Relaxed structures from a DFT study of these cases:
- an S vacancy with added F near the interface of amorphous HfO2 on monolayer MoS2
- an S vacancy near the interface of amorphous HfO2 on monolayer MoS2

They can include metastable forms and reference structures, such as a clean host or a free molecule. Learned potentials proposed many of the starting structures, and made any amorphous part.

A periodic cell (FH8Hf46Mo16O96S31, charge -1), relaxed in HSE06+D3(BJ):
198
Lattice="12.6898 0 0 0 10.9897 0 0 0 19.6023" pbc="T T T"
S 7.751 1.322 1.429
S 10.897 1.319 1.545
S 9.29 4.048 1.525
S 12.468 4.06 1.542
S 7.661 6.758 1.528
S 10.871 6.791 1.522
S 6.097 9.458 1.489
S 9.287 9.547 1.541
S 12.478 9.563 1.538
S 1.362 1.291 1.574
S 4.503 1.301 1.569
S 2.94 4.046 1.594
S 6.027 4.027 1.563
S 1.356 6.824 1.562
S 4.483 6.804 1.589
S 2.929 9.608 1.584
Mo 6.185 0.35 2.88
Mo 9.275 0.41 3.035
Mo 7.682 3.118 3.027
Mo 7.675 8.598 3.043
Mo 10.883 8.627 3.049
Mo 2.924 0.442 3.141
Mo 12.443 0.388 3.098
Mo 1.335 3.139 3.108
Mo 4.471 3.101 3.135
Mo 10.87 3.152 3.078
Mo 2.917 5.892 3.116
Mo 6.083 5.861 3.095
Mo 9.266 5.877 3.054
Mo 12.453 5.894 3.077
Mo 4.519 8.645 3.094
Mo 1.354 8.655 3.1
S 7.608 1.287 4.544
F 4.099 1.53 4.522
S 9.264 9.535 4.541
S 1.299 1.307 4.642
S 10.816 1.315 4.612
S 6.111 3.997 4.614
S 9.248 4.047 4.586
S 12.438 4.079 4.622
S 1.334 6.818 4.636
S 4.522 6.81 4.634
S 7.682 6.792 4.602
S 10.84 6.8 4.584
S 12.444 9.535 4.606
S 2.957 9.575 4.646
S 6.109 9.627 4.566
S 2.917 4.068 4.655
H 9.007 10.134 6.64
H 11.325 7.469 6.858
H 8.968 3.421 7.114
O 2.463 2.081 7.245
O 12.147 7.553 7.349
O 11.888 10.701 7.265
O 9.14 10.783 7.337
O 12.027 2.601 7.355
H 6.269 5.467 7.433
Hf 10.696 1.216 7.501
O 1.567 4.795 7.622
O 6.695 6.327 7.565
O 3.607 6.647 7.66
O 5.304 3.921 7.815
O 4.283 9.833 7.828
O 8.91 2.851 7.894
O 1.883 9.816 7.962
Hf 3.073 0.555 8.307
O 5.148 1.126 8.256
Hf 1.009 2.889 8.34
Hf 3.566 4.757 8.287
O 10.991 5.043 8.336
Hf 12.639 9.325 8.395
O 7.537 9.01 8.488
Hf 6.569 2.627 8.649
Hf 0.078 5.861 8.558
Hf 3.226 8.264 8.629
Hf 5.957 10.255 8.833
O 1.266 7.555 9.064
O 7.478 0.702 9.238
O 1.032 1.15 9.303
Hf 7.181 7.081 9.26
O 10.428 0.753 9.411
O 9.084 6.458 9.432
O 10.692 8.873 9.404
Hf 9.086 10.086 9.386
O 2.939 3.246 9.6
O 7.47 4.413 9.567
Hf 9.596 4.434 9.594
O 5.275 8.114 9.571
O 0.534 4.293 9.885
O 3.698 5.567 10.182
O 3.152 0.208 10.316
O 12.187 6.578 10.447
O 0.424 9.744 10.353
O 5.943 2.565 10.521
O 11.089 3.224 10.581
O 3.04 8.321 10.749
O 8.44 8.567 10.85
O 5.775 10.598 10.768
Hf 10.205 7.38 10.929
O 8.54 2.665 11.017
O 6.473 6.246 11.082
Hf 1.162 0.553 11.186
Hf 0.859 7.981 11.171
Hf 10.292 1.59 11.3
Hf 4.602 7.011 11.289
O 8.863 10.954 11.3
Hf 7.093 1.089 11.417
O 10.25 5.373 11.367
Hf 2.953 4.02 11.466
Hf 6.841 4.182 11.557
Hf 12.189 4.703 11.626
Hf 4.03 10.23 11.852
O 1.504 5.434 11.969
O 1.795 2.324 12.102
O 11.632 8.291 12.117
O 12.036 0.798 12.178
O 4.891 4.258 12.3
O 5.207 8.634 12.485
O 2.067 10.268 12.481
Hf 8.268 9.331 12.757
O 4.552 0.661 13.038
O 6.868 2.454 13.039
O 8.19 4.709 13.035
O 9.281 7.431 12.987
O 1.516 7.909 13.023
O 3.765 6.568 13.136
O 7.134 10.905 13.168
O 9.812 1.728 13.285
O 12.317 3.619 13.361
O 9.96 9.868 13.509
O 2.789 4.057 13.688
O 12.2 6.191 13.657
Hf 1.789 6.103 13.982
Hf 11.06 7.982 14.048
Hf 11.189 0.395 14.116
Hf 1.326 2.631 14.137
O 6.031 5.996 14.195
Hf 8.547 3.051 14.282
Hf 5.032 7.784 14.329
Hf 5.913 0.93 14.439
Hf 4.646 4.514 14.449
Hf 8.067 6.323 14.396
O 7.192 8.349 14.383
Hf 1.606 9.48 14.375
O 12.263 9.629 14.514
O 1.708 0.566 14.658
O 3.557 9.122 14.83
O 4.798 2.538 15.132
O 10.015 6.219 15.131
Hf 11.58 4.821 15.172
O 12.454 1.791 15.329
O 0.947 4.593 15.318
O 10.202 3.312 15.441
O 1.341 7.568 15.367
O 7.535 1.83 15.54
O 7.829 4.573 15.507
O 3.441 5.875 15.47
O 5.714 10.329 15.634
O 10.201 0.57 15.789
O 9.978 8.741 15.859
O 2.266 2.62 16.098
O 11.999 6.55 16.449
O 5.246 7.846 16.36
O 7.86 6.981 16.47
O 5.295 4.553 16.579
Hf 7.067 8.941 16.586
O 1.648 9.704 16.63
Hf 1.289 0.748 16.702
Hf 3.893 9.539 16.837
Hf 11.24 2.114 17.02
Hf 4.238 2.483 17.09
O 11.848 4.099 17.145
Hf 10.19 7.155 17.113
O 8.089 10.563 17.128
Hf 0.834 7.753 17.244
O 3.345 0.56 17.277
Hf 1.233 4.01 17.286
Hf 7.217 5.11 17.326
Hf 10.273 10.222 17.329
O 12.083 0.157 17.387
Hf 3.809 6.017 17.446
Hf 7.755 1.585 17.516
O 1.644 5.948 17.84
O 3.062 7.943 17.787
O 5.805 1.595 17.903
O 11.629 8.499 17.919
O 0.558 2.236 17.993
O 3.257 4.027 18.026
O 7.829 3.469 18.121
O 5.639 9.532 18.11
O 9.759 1.301 18.162
O 9.179 5.69 18.209
O 8.986 8.563 18.235
O 5.676 6.093 18.502
H 5.807 10.412 18.468
H 9.541 4.935 18.677
H 5.826 6.743 19.193
H 8.901 8.514 19.19

A periodic cell (FH8Hf46Mo16O96S31, charge -2, net moment 1 μB), relaxed in HSE06+D3(BJ):
198
Lattice="12.6898 0 0 0 10.9897 0 0 0 19.6023" pbc="T T T"
S 7.762 1.377 1.433
S 6.101 4.107 1.533
S 9.321 4.104 1.526
S 12.48 4.097 1.545
S 7.687 6.821 1.521
S 10.889 6.835 1.518
S 6.095 9.524 1.497
S 9.296 9.604 1.533
S 12.486 9.6 1.534
S 1.347 1.332 1.585
S 4.494 1.36 1.581
S 10.906 1.372 1.553
S 2.941 4.055 1.609
S 1.37 6.847 1.551
S 4.5 6.848 1.588
S 2.932 9.63 1.568
Mo 6.201 0.418 2.892
Mo 9.284 0.464 3.036
Mo 7.72 3.184 3.032
Mo 7.686 8.656 3.035
Mo 10.891 8.671 3.041
Mo 2.881 0.438 3.143
Mo 12.441 0.418 3.102
Mo 1.31 3.156 3.124
Mo 4.609 3.188 3.112
Mo 10.885 3.21 3.087
Mo 2.933 5.922 3.103
Mo 6.122 5.915 3.088
Mo 9.286 5.933 3.054
Mo 12.468 5.931 3.076
Mo 1.366 8.675 3.091
Mo 4.52 8.69 3.094
S 7.622 1.351 4.55
F 4.029 1.547 4.499
S 9.273 9.585 4.532
S 10.817 1.36 4.619
S 2.971 4.086 4.627
S 6.182 4.074 4.644
S 9.274 4.108 4.594
S 12.445 4.128 4.637
S 1.357 6.842 4.629
S 4.536 6.844 4.62
S 7.703 6.857 4.597
S 10.859 6.853 4.58
S 12.455 9.559 4.598
S 6.116 9.684 4.559
S 1.28 1.327 4.651
S 2.953 9.586 4.655
H 8.997 10.132 6.627
H 11.399 7.463 6.77
H 8.94 3.411 7.107
O 2.468 2.086 7.27
O 11.887 10.701 7.282
O 9.135 10.761 7.343
O 12.012 2.599 7.387
H 6.269 5.464 7.402
O 12.162 7.547 7.352
Hf 10.684 1.211 7.477
O 1.556 4.786 7.635
O 6.689 6.318 7.574
O 3.606 6.631 7.674
O 5.3 3.905 7.83
O 4.278 9.822 7.84
O 8.89 2.852 7.897
O 1.879 9.807 7.977
Hf 3.071 0.547 8.311
O 5.146 1.114 8.266
Hf 3.558 4.738 8.279
O 10.986 5.035 8.348
Hf 1.002 2.881 8.353
Hf 12.635 9.317 8.395
O 7.533 8.995 8.498
Hf 6.568 2.617 8.648
Hf 0.071 5.855 8.559
Hf 3.221 8.251 8.632
Hf 5.955 10.243 8.836
O 1.264 7.542 9.078
O 7.474 0.687 9.243
O 1.03 1.139 9.313
Hf 7.176 7.067 9.264
O 10.408 0.755 9.401
O 9.079 6.447 9.438
O 10.691 8.865 9.414
Hf 9.084 10.077 9.383
O 2.935 3.239 9.614
O 7.465 4.406 9.578
Hf 9.591 4.423 9.596
O 5.272 8.1 9.577
O 0.53 4.285 9.897
O 3.692 5.556 10.184
O 3.151 0.201 10.323
O 0.421 9.734 10.359
O 5.944 2.551 10.525
O 12.18 6.57 10.452
O 11.083 3.216 10.59
O 3.037 8.314 10.754
O 5.772 10.584 10.773
Hf 10.2 7.371 10.933
O 8.437 8.555 10.857
O 8.536 2.651 11.019
O 6.468 6.233 11.091
Hf 1.161 0.543 11.192
Hf 0.854 7.972 11.176
Hf 10.288 1.576 11.296
Hf 4.597 6.999 11.288
O 8.86 10.941 11.303
Hf 7.09 1.075 11.42
O 10.244 5.364 11.373
Hf 2.946 4.016 11.47
Hf 6.836 4.168 11.562
Hf 12.182 4.696 11.63
Hf 4.027 10.217 11.856
O 1.495 5.429 11.977
O 1.79 2.314 12.11
O 11.628 8.28 12.125
O 12.031 0.786 12.178
O 4.885 4.24 12.304
O 5.202 8.62 12.49
O 2.065 10.257 12.487
Hf 8.261 9.317 12.762
O 4.55 0.642 13.048
O 6.865 2.439 13.046
O 8.188 4.693 13.039
O 9.277 7.418 12.993
O 1.513 7.9 13.028
O 3.757 6.553 13.131
O 7.13 10.892 13.175
O 9.807 1.716 13.285
O 12.313 3.612 13.367
O 9.954 9.855 13.512
O 2.782 4.049 13.695
O 12.195 6.183 13.665
Hf 1.784 6.095 13.989
Hf 11.182 0.386 14.119
Hf 1.319 2.623 14.143
Hf 11.053 7.971 14.056
O 6.027 5.98 14.187
Hf 8.541 3.035 14.291
Hf 5.023 7.764 14.332
Hf 8.062 6.308 14.4
O 7.185 8.333 14.385
Hf 1.602 9.47 14.382
Hf 5.911 0.915 14.45
Hf 4.642 4.5 14.453
O 12.258 9.619 14.515
O 1.701 0.556 14.661
O 3.553 9.111 14.835
O 4.789 2.523 15.132
O 10.01 6.205 15.137
Hf 11.575 4.811 15.18
O 12.445 1.78 15.328
O 0.943 4.585 15.326
O 10.199 3.299 15.442
O 1.331 7.559 15.373
O 7.821 4.56 15.508
O 3.444 5.877 15.466
O 7.531 1.813 15.55
O 5.708 10.319 15.65
O 10.196 0.555 15.79
O 9.97 8.726 15.862
O 2.255 2.61 16.101
O 5.243 7.83 16.354
O 11.993 6.539 16.457
O 7.857 6.961 16.47
O 5.292 4.543 16.568
Hf 7.066 8.918 16.599
O 1.644 9.695 16.632
Hf 1.283 0.738 16.705
Hf 3.895 9.531 16.843
Hf 11.233 2.101 17.025
Hf 4.231 2.475 17.094
O 11.841 4.087 17.147
Hf 10.185 7.144 17.122
O 8.084 10.547 17.124
O 3.342 0.55 17.273
Hf 1.226 4 17.297
Hf 7.215 5.094 17.335
Hf 0.831 7.745 17.253
Hf 10.267 10.212 17.339
O 12.079 0.143 17.381
Hf 7.744 1.564 17.534
Hf 3.807 6.009 17.45
O 1.64 5.94 17.834
O 3.054 7.933 17.777
O 5.796 1.605 17.9
O 11.621 8.493 17.916
O 0.546 2.222 17.99
O 3.251 4.023 18.015
O 7.847 3.452 18.104
O 5.64 9.463 18.117
O 9.757 1.274 18.161
O 9.17 5.682 18.211
O 8.975 8.551 18.236
O 5.671 6.072 18.494
H 5.818 10.269 18.613
H 9.521 4.96 18.739
H 8.883 8.504 19.192
H 5.79 6.621 19.274

A periodic cell (FH8Hf46Mo16O96S31, charge -3), relaxed in HSE06+D3(BJ):
198
Lattice="12.6898 0 0 0 10.9897 0 0 0 19.6023" pbc="T T T"
S 7.77 1.452 1.435
S 6.17 4.205 1.49
S 9.36 4.181 1.52
S 12.517 4.161 1.531
S 1.421 6.898 1.539
S 7.733 6.901 1.506
S 10.934 6.902 1.506
S 6.126 9.624 1.491
S 9.336 9.686 1.512
S 12.524 9.667 1.522
S 1.365 1.39 1.585
S 4.493 1.433 1.587
S 10.924 1.449 1.552
S 2.998 4.069 1.635
S 4.545 6.912 1.578
S 2.964 9.694 1.553
Mo 6.197 0.502 2.902
Mo 9.298 0.536 3.026
Mo 7.742 3.29 3.025
Mo 9.329 6.011 3.042
Mo 7.728 8.737 3.013
Mo 10.927 8.742 3.021
Mo 2.877 0.49 3.144
Mo 12.458 0.48 3.098
Mo 1.31 3.205 3.126
Mo 4.762 3.267 3.087
Mo 10.922 3.298 3.083
Mo 2.985 5.969 3.089
Mo 6.181 5.983 3.078
Mo 12.511 5.989 3.064
Mo 1.411 8.73 3.076
Mo 4.559 8.76 3.078
S 7.645 1.439 4.543
F 4.007 1.604 4.484
S 9.309 9.657 4.512
S 6.148 9.757 4.548
S 10.828 1.435 4.614
S 3.041 4.115 4.588
S 9.308 4.191 4.586
S 12.476 4.204 4.643
S 1.409 6.893 4.612
S 4.58 6.909 4.598
S 7.752 6.943 4.585
S 10.904 6.928 4.561
S 2.99 9.637 4.649
S 12.492 9.613 4.58
S 1.286 1.378 4.651
S 6.248 4.165 4.676
H 8.982 10.129 6.611
H 11.462 7.453 6.694
H 8.907 3.397 7.098
O 2.468 2.082 7.289
H 6.279 5.469 7.336
O 9.122 10.74 7.344
O 11.876 10.696 7.295
Hf 10.667 1.203 7.448
O 11.995 2.591 7.415
O 12.166 7.535 7.35
O 1.541 4.77 7.643
O 6.684 6.311 7.575
O 3.601 6.61 7.678
O 5.29 3.88 7.839
O 4.267 9.803 7.848
O 8.87 2.846 7.895
O 1.868 9.79 7.983
Hf 3.062 0.53 8.312
O 5.136 1.095 8.273
Hf 3.547 4.714 8.266
Hf 0.992 2.866 8.362
O 10.975 5.023 8.354
Hf 12.624 9.303 8.391
O 7.523 8.978 8.506
Hf 6.561 2.6 8.646
Hf 0.06 5.842 8.555
Hf 3.21 8.231 8.63
Hf 5.945 10.225 8.838
O 1.257 7.522 9.086
O 7.462 0.667 9.247
O 1.024 1.121 9.317
Hf 7.166 7.048 9.264
O 10.381 0.753 9.389
O 9.069 6.431 9.441
O 10.682 8.853 9.419
Hf 9.075 10.066 9.378
O 2.924 3.224 9.62
O 7.455 4.389 9.585
Hf 9.579 4.406 9.595
O 5.262 8.08 9.578
O 0.519 4.27 9.904
O 3.679 5.54 10.18
O 3.143 0.187 10.327
O 0.411 9.716 10.36
O 5.937 2.53 10.528
O 12.166 6.556 10.451
O 11.069 3.202 10.595
O 3.027 8.3 10.754
O 5.763 10.564 10.777
Hf 10.189 7.358 10.935
O 8.426 8.537 10.863
O 8.522 2.63 11.024
O 6.457 6.213 11.093
Hf 1.151 0.525 11.195
Hf 0.843 7.954 11.178
Hf 10.275 1.557 11.291
Hf 4.586 6.979 11.283
O 8.848 10.922 11.306
Hf 7.079 1.055 11.427
O 10.231 5.35 11.374
Hf 2.931 4.006 11.469
Hf 6.825 4.146 11.566
Hf 12.167 4.683 11.631
Hf 4.017 10.196 11.858
O 1.479 5.419 11.979
O 1.777 2.297 12.112
O 11.617 8.261 12.129
O 12.018 0.768 12.174
O 4.87 4.214 12.3
O 5.189 8.599 12.488
O 2.055 10.24 12.491
Hf 8.248 9.293 12.768
O 8.181 4.664 13.042
O 9.267 7.396 12.997
O 1.503 7.885 13.032
O 4.545 0.609 13.061
O 6.851 2.415 13.054
O 3.739 6.531 13.119
O 7.12 10.87 13.186
O 9.794 1.694 13.284
O 12.3 3.597 13.367
O 9.943 9.833 13.515
O 2.766 4.032 13.695
O 12.182 6.166 13.667
Hf 1.77 6.079 13.992
Hf 11.17 0.366 14.12
Hf 1.304 2.606 14.146
Hf 11.041 7.952 14.064
O 6.014 5.951 14.169
Hf 8.523 3.006 14.304
Hf 5.003 7.733 14.329
Hf 8.046 6.283 14.4
O 7.169 8.305 14.383
Hf 1.596 9.452 14.389
Hf 5.901 0.885 14.471
Hf 4.629 4.475 14.451
O 12.248 9.6 14.515
O 1.685 0.539 14.661
O 3.548 9.099 14.843
O 4.772 2.497 15.127
O 9.995 6.179 15.139
Hf 11.561 4.79 15.181
O 12.428 1.765 15.326
O 0.929 4.571 15.328
O 10.186 3.278 15.44
O 1.32 7.544 15.375
O 7.801 4.536 15.505
O 3.436 5.864 15.454
O 7.518 1.783 15.567
O 5.695 10.302 15.693
O 10.189 0.532 15.789
O 9.955 8.699 15.863
O 2.232 2.595 16.1
O 5.228 7.793 16.333
O 11.98 6.527 16.453
O 7.845 6.926 16.466
O 5.278 4.522 16.554
Hf 7.062 8.877 16.625
O 1.636 9.679 16.634
Hf 1.27 0.722 16.707
Hf 3.9 9.52 16.859
Hf 11.215 2.079 17.029
Hf 4.212 2.468 17.093
O 11.823 4.07 17.144
Hf 10.172 7.121 17.126
O 8.083 10.518 17.102
O 3.329 0.535 17.268
Hf 1.208 3.986 17.304
Hf 7.208 5.061 17.343
Hf 0.819 7.732 17.258
Hf 10.253 10.192 17.349
O 12.069 0.122 17.373
Hf 3.798 5.999 17.444
Hf 7.715 1.519 17.565
O 1.623 5.93 17.823
O 3.042 7.917 17.77
O 5.774 1.635 17.902
O 11.6 8.476 17.915
O 0.525 2.205 17.985
O 3.232 4.019 18.003
O 7.877 3.417 18.07
O 5.644 9.342 18.129
O 9.747 1.23 18.161
O 9.152 5.669 18.217
O 8.942 8.526 18.233
O 5.657 6.043 18.481
H 9.49 4.985 18.804
H 5.823 9.777 18.974
H 8.841 8.448 19.187
H 5.739 6.514 19.318

A periodic cell (FH8Hf46Mo16O96S32, charge +1), relaxed in r2SCAN+rVV10:
199
Lattice="12.6898 0 0 0 10.9897 0 0 0 19.6023" pbc="T T T"
S 7.799 1.407 1.433
S 10.972 6.873 1.449
S 1.426 1.4 1.487
S 4.59 1.407 1.51
S 10.978 1.403 1.483
S 9.39 4.13 1.473
S 12.563 4.133 1.491
S 3.004 4.169 1.519
S 6.195 4.172 1.465
S 1.448 6.886 1.496
S 4.583 6.908 1.539
S 7.777 6.886 1.466
S 3.03 9.629 1.483
S 6.198 9.616 1.484
S 12.572 9.642 1.458
S 9.391 9.658 1.47
Mo 6.257 0.455 3.007
Mo 9.374 0.496 3.015
Mo 12.541 0.471 3.045
Mo 7.782 3.233 3.01
Mo 10.967 3.228 3.048
Mo 4.618 3.302 3.046
Mo 6.207 5.988 3.047
Mo 9.372 5.975 3.01
Mo 12.547 5.971 3.039
Mo 1.447 8.712 3.043
Mo 7.789 8.715 3.022
Mo 10.982 8.711 2.998
Mo 2.964 0.449 3.055
Mo 1.44 3.219 3.076
Mo 3.014 5.983 3.088
Mo 4.615 8.737 3.07
S 4.633 1.396 4.364
S 9.396 9.621 4.536
S 1.397 1.376 4.62
S 7.798 1.409 4.576
S 10.934 1.389 4.597
S 3.026 4.154 4.647
S 6.228 4.168 4.6
S 9.365 4.152 4.582
S 12.537 4.153 4.615
S 1.421 6.895 4.626
S 4.629 6.903 4.631
S 7.806 6.898 4.588
S 10.942 6.888 4.561
S 3.01 9.62 4.627
S 6.231 9.637 4.607
S 12.543 9.612 4.577
F 4.798 1.351 5.941
H 9.022 10.1 6.695
H 11.151 7.429 7.079
O 2.429 2.024 7.217
H 9.008 3.413 7.174
O 11.84 10.647 7.243
O 12.025 2.567 7.308
O 9.095 10.809 7.342
H 6.262 5.429 7.433
O 12.068 7.51 7.37
O 6.678 6.304 7.535
Hf 10.686 1.19 7.572
O 1.553 4.763 7.599
O 3.599 6.627 7.612
O 5.283 3.866 7.775
O 4.26 9.812 7.82
O 8.924 2.801 7.925
O 1.854 9.782 7.957
Hf 0.989 2.856 8.338
Hf 3.554 4.732 8.271
O 10.972 4.984 8.342
Hf 3.036 0.522 8.35
O 5.098 1.097 8.364
Hf 12.607 9.287 8.407
O 7.516 8.982 8.478
Hf 0.059 5.819 8.57
Hf 3.208 8.225 8.63
Hf 6.543 2.593 8.689
Hf 5.922 10.208 8.88
O 1.249 7.516 9.047
O 7.454 0.674 9.255
O 0.99 1.113 9.3
Hf 7.16 7.047 9.257
O 9.066 6.428 9.424
O 10.653 8.844 9.402
Hf 9.048 10.06 9.414
O 10.441 0.703 9.457
O 2.93 3.192 9.569
O 7.429 4.396 9.56
Hf 9.566 4.397 9.617
O 5.25 8.093 9.572
O 0.541 4.259 9.895
O 3.662 5.548 10.15
O 3.11 0.17 10.345
O 12.152 6.547 10.446
O 0.39 9.704 10.356
O 5.903 2.546 10.549
O 11.082 3.185 10.583
O 3.008 8.285 10.761
O 8.396 8.539 10.849
O 5.748 10.572 10.812
Hf 10.17 7.351 10.941
O 8.516 2.651 11.02
O 6.455 6.228 11.088
Hf 1.113 0.516 11.2
Hf 0.835 7.939 11.177
Hf 10.269 1.567 11.337
Hf 4.57 6.969 11.302
O 8.834 10.931 11.322
Hf 7.064 1.068 11.447
Hf 2.899 3.986 11.44
O 10.217 5.338 11.381
Hf 6.805 4.171 11.567
Hf 12.161 4.671 11.64
Hf 3.988 10.188 11.883
O 1.474 5.422 11.961
O 1.745 2.299 12.091
O 11.596 8.266 12.131
O 12.003 0.756 12.219
O 4.84 4.261 12.281
O 5.193 8.597 12.493
O 2.016 10.236 12.498
Hf 8.221 9.299 12.767
O 8.166 4.682 13.039
O 9.24 7.396 12.989
O 1.463 7.881 13.038
O 4.491 0.626 13.073
O 6.817 2.442 13.056
O 3.715 6.552 13.141
O 7.103 10.885 13.199
O 9.769 1.692 13.315
O 12.27 3.575 13.372
O 9.917 9.832 13.532
O 12.158 6.148 13.641
O 2.749 4.019 13.683
Hf 1.756 6.07 13.987
Hf 1.289 2.592 14.145
Hf 11.026 7.94 14.06
Hf 11.143 0.353 14.155
O 5.99 5.953 14.193
Hf 8.504 3.022 14.293
Hf 4.99 7.745 14.34
Hf 4.609 4.463 14.441
Hf 8.023 6.291 14.394
O 7.152 8.324 14.398
Hf 1.567 9.45 14.391
Hf 5.865 0.894 14.462
O 12.217 9.582 14.572
O 1.673 0.538 14.677
O 3.529 9.109 14.837
O 4.758 2.509 15.147
O 9.965 6.174 15.132
Hf 11.537 4.783 15.168
O 0.906 4.565 15.324
O 12.414 1.762 15.362
O 1.353 7.531 15.384
O 10.156 3.276 15.474
O 7.782 4.534 15.519
O 3.412 5.829 15.473
O 7.492 1.799 15.553
O 5.681 10.314 15.686
O 10.148 0.543 15.832
O 9.872 8.725 15.889
O 2.233 2.596 16.117
O 11.957 6.574 16.387
O 5.219 7.806 16.368
O 7.817 6.934 16.475
O 5.258 4.508 16.616
Hf 7.063 8.905 16.581
Hf 1.245 0.721 16.724
O 1.611 9.677 16.652
Hf 3.868 9.518 16.848
Hf 11.193 2.1 17.046
Hf 4.201 2.464 17.106
Hf 10.136 7.117 17.099
O 11.802 4.104 17.167
Hf 0.791 7.737 17.241
O 8.046 10.541 17.197
O 3.31 0.533 17.313
Hf 1.192 3.992 17.292
Hf 7.165 5.079 17.327
O 12.04 0.129 17.43
Hf 3.775 5.996 17.439
Hf 10.225 10.19 17.369
Hf 7.718 1.568 17.517
O 3.043 7.921 17.815
O 5.77 1.577 17.947
O 1.591 5.933 17.852
O 11.566 8.466 17.944
O 0.513 2.224 18.027
O 3.218 4.007 18.062
O 5.624 9.444 18.15
O 9.716 1.298 18.216
O 7.788 3.453 18.171
O 9.148 5.665 18.231
O 8.902 8.5 18.253
O 5.647 6.139 18.516
H 5.822 10.331 18.49
H 9.533 4.852 18.579
H 5.802 7.021 18.877
H 8.756 8.274 19.176
